Simulation summary

DFT (PBEsol) gives TaSi5Ge6 (C222) an atomic volume of 22.2 Å³ per atom.